DFT results

With r2SCAN, we obtain for Nb2Au3 in #139 a net moment of 0.00 μB/atom. With r2SCAN, we obtain for a (201) slab of Sc3TiN4 in #65 a surface energy of 1.35 J/m2. With r2SCAN, we obtain for a (001) slab of MoSi2-type FeAl2 in #139 a work function of 3.32 eV. Calculations on BaSrLuBiO6 in #7 with r2SCAN+rVV10 yield a net moment of 0.00 μB/atom. With r2SCAN, we obtain for a (10-10) slab of Sc2InN in #194 a surface energy of 1.21 J/m2. With HSE06, we obtain for orthorhombic Bi2Se3 in #62 a calculated band gap of 1.53 eV. In experiments on Bi2Se3 (tetradymite, R-3m), the band gap is 0.27 eV (298 K). With r2SCAN, we obtain for Al5As3Se3 in Cm a net moment of 0.00 μB/atom. Calculations on Cu2MgSnSe4 in I-42m with r2SCAN yield a density of 5.07 g/cm³ and a cohesive energy of 3.47 eV/atom. In the lab, Cu2MgSnSe4 (I-42m) shows a density of 5.197 g/cm³ (tetragonal, polycrystal, calculated from X-ray cell).